compound & space group & system & functional & remark & static dielectric constant \\
\hline
MgBe$_{2}$ZnS$_{4}$ & P$\bar{4}$2m & - & r2SCAN+D3(BJ)-ATM & - & 8 \\
LiCaYF$_{6}$ & P3 & - & PBEsol & - & 13 \\
Mg$_{3}$ZnSe$_{4}$ & R$\bar{3}$m & - & PBEsol & doubtful & 26 \\
AcKSe$_{2}$ & R$\bar{3}$m & - & r2SCAN & - & 11 \\
RbAgBr$_{2}$ & R$\bar{3}$m & - & r2SCAN & - & 8 \\
MgZnCdSeTe$_{2}$ & C2 & - & PBEsol & doubtful & 10 \\
LiCa2AgI6 & R3 & - & r2SCAN & - & 10 \\
RbCa$_{2}$Cl$_{5}$ & Immm & at a pressure of 1.5 GPa & r2SCAN+D3(BJ) & - & 7 \\